RbBa2Ta3O10 (space group I4mm)
functional: DFT-r2SCAN
density: 6.88 g/cm³
energy above competing phases: 61 meV/atom
cohesive energy: 6.67 eV/atom

orthorhombic IF7 (space group No. 41)
functional: r2SCAN+rVV10
density: 3.92 g/cm³
energy above competing phases: -105 meV/atom
cohesive energy: 2.43 eV/atom
expt.: density = 3.62 g/cm³ (I, orthorhombic, 128 K)

triclinic Al4O3(AsO4)2 (space group No. 2)
functional: DFT-PBE
density: 4.12 g/cm³
energy above competing phases: 70 meV/atom
cohesive energy: 5.38 eV/atom

trigonal GaSi2Te (space group No. 164)
functional: DFT-PBE
density: 3.90 g/cm³
energy above competing phases: 32 meV/atom
cohesive energy: 3.69 eV/atom

LaRh2Ge2 (space group P4/nmm)
functional: DFT-r2SCAN
density: 8.75 g/cm³
energy above competing phases: 21 meV/atom
cohesive energy: 5.46 eV/atom
states at Fermi level: 0.57 per eV per atom

orthorhombic Co3O4 (space group No. 65)
functional: r2SCAN+U
density: 5.81 g/cm³
energy above competing phases: 163 meV/atom
states at Fermi level: 0.20 per eV per atom
expt.: Co3O4 (cubic, Fd-3m): density = 6.11 g/cm³ (298 K)

orthorhombic CaBiO2I (space group No. 63)
functional: DFT-PBE
density: 6.05 g/cm³
energy above competing phases: -62 meV/atom
cohesive energy: 4.21 eV/atom

tetragonal FeAuS2 (space group No. 122)
functional: DFT-r2SCAN
density: 6.48 g/cm³
energy above competing phases: 101 meV/atom
cohesive energy: 3.79 eV/atom

ScNb3O6 (space group P6322)
functional: DFT-r2SCAN
density: 5.87 g/cm³
cohesive energy: 6.98 eV/atom

rodolicoite (FePO4)
functional: DFT-r2SCAN
density: 3.01 g/cm³
energy above competing phases: 10 meV/atom
cohesive energy: 5.34 eV/atom
expt.: density = 3.02 g/cm³ (α, trigonal)

orthorhombic MnTcO4 (space group No. 65)
functional: DFT-r2SCAN
density: 5.95 g/cm³
energy above competing phases: 5 meV/atom
cohesive energy: 5.31 eV/atom

tetragonal AgCuAl2Te4 (space group No. 82)
functional: r2SCAN+rVV10
density: 5.34 g/cm³
energy above competing phases: 7 meV/atom
cohesive energy: 3.49 eV/atom

rhombohedral HfMn3RuRh3 (space group No. 166)
functional: DFT-r2SCAN
density: 10.65 g/cm³
cohesive energy: 5.37 eV/atom
states at Fermi level: 0.714 per eV per atom

Co2TeO6 (space group P21212)
functional: DFT-r2SCAN
density: 6.31 g/cm³
energy above competing phases: 65 meV/atom
cohesive energy: 4.32 eV/atom

garnet-type Ca3Fe2Ge3O12
functional: r2SCAN+U
density: 4.54 g/cm³
energy above competing phases: -48 meV/atom

RbYO2 (space group R-3m)
functional: DFT-r2SCAN
density: 5.02 g/cm³
energy above competing phases: -115 meV/atom
cohesive energy: 5.59 eV/atom

CoSbS (space group P213)
functional: DFT-r2SCAN
density: 7.12 g/cm³
energy above competing phases: 21 meV/atom
cohesive energy: 3.76 eV/atom
expt.: density = 7.08 g/cm³ (ullmannite type, high-pressure modification, 298 K, X-ray density)

Ce3Co7P5 (space group I-4m2)
functional: DFT-r2SCAN
density: 7.62 g/cm³
energy above competing phases: 16 meV/atom
cohesive energy: 5.03 eV/atom
states at Fermi level: 0.28 per eV per atom

HgO (space group I41/acd)
functional: r2SCAN+rVV10
density: 10.03 g/cm³
cohesive energy: 2.12 eV/atom
expt.: HgO (montroydite, Pnma): density = 11.1 g/cm³; HgO (rhombic, Pnma): cohesive energy = 2.0619 eV per atom (0 K)

orthorhombic TaWB2 (space group No. 38)
functional: DFT-PBE
density: 14.72 g/cm³
energy above competing phases: -10 meV/atom
cohesive energy: 7.86 eV/atom
states at Fermi level: 0.36 per eV per atom

tetragonal LiCrTaO6 (space group No. 113)
functional: DFT-r2SCAN
density: 5.86 g/cm³
energy above competing phases: 124 meV/atom
cohesive energy: 5.64 eV/atom

cubic CePt4Cd (space group No. 216)
functional: DFT-r2SCAN
density: 15.60 g/cm³
energy above competing phases: -77 meV/atom
cohesive energy: 5.51 eV/atom
states at Fermi level: 0.75 per eV per atom

rhombohedral K2Zr(BO3)2 (space group No. 166)
functional: DFT-r2SCAN
density: 3.37 g/cm³
energy above competing phases: -33 meV/atom
cohesive energy: 6.19 eV/atom

orthorhombic YRe2SiC (space group No. 63)
functional: DFT-PBE
density: 10.62 g/cm³
energy above competing phases: -23 meV/atom
cohesive energy: 6.92 eV/atom
states at Fermi level: 0.46 per eV per atom

orthorhombic TaO2F (space group No. 51)
functional: r2SCAN+rVV10
density: 6.48 g/cm³
cohesive energy: 6.99 eV/atom

orthorhombic SO2 (space group No. 41)
functional: r2SCAN+D4
density: 2.03 g/cm³
expt.: SO2 (phase not stated): density = 1.9 g/cm³

Li3V5O8 (space group P2)
functional: r2SCAN+U
density: 4.57 g/cm³
energy above competing phases: 5 meV/atom

La2CrO6 (space group C2/c)
functional: DFT-r2SCAN
density: 5.51 g/cm³
energy above competing phases: -101 meV/atom
cohesive energy: 6.19 eV/atom

triclinic WICl (space group No. 1), without spin polarization
functional: r2SCAN+rVV10
density: 6.95 g/cm³
cohesive energy: 4.28 eV/atom

o-LuMnO3
functional: r2SCAN+U+rVV10
density: 8.47 g/cm³
energy above competing phases: 21 meV/atom

tetragonal K2SeBr6 (space group No. 128)
functional: r2SCAN+rVV10
density: 3.83 g/cm³
energy above competing phases: -49 meV/atom
cohesive energy: 2.51 eV/atom

cubic Sr2NiPoO6 (space group No. 225)
functional: r2SCAN+U
density: 6.77 g/cm³
energy above competing phases: 35 meV/atom